Calculated properties

## orthorhombic Zr<sub>27</sub>CrTe<sub>26</sub> (Amm2)
r2SCAN meta-GGA results
formation enthalpy: -0.9 eV per atom

## CuO2 (P42/mnm)
r2SCAN meta-GGA results
formation enthalpy: -0.2 eV per atom